At the DFT (LDA) level, a neutral interstitial N atom (N_i) in V-Rh compound VRh3 (P63/mmc, No. 194) (supercell of 24 atoms) shows a density of states within about 0.4 eV of the Fermi energy of 0.776 states/eV per atom.